First-principles data

| compound | space group | system | method | result | experiment |
|---|---|---|---|---|---|
| Ru₄GeC₃ | No. 160 | - | PBE | formation energy 0.47 eV/atom | - |
| PbGe₄Se₃Te₂ | No. 160 | +1.2% biaxial strain in the (0001) plane | SevenNet-0 (machine-learned potential) | volume per atom 27.5 A^3/atom | - |
| Mn₂Ir₂SnSi | No. 31 | +1% biaxial strain in the (001) plane | PBE | longest Sn bond length in the first coordination shell 2.921 Å; strain along the (001) plane normal -0.963 % | - |
| zinc-blende GaSb | F-43m | - | MACE-MPA-0 (machine-learned potential) | bulk modulus B 49 GPa | bulk modulus 56.14 GPa (298 K, isothermal) |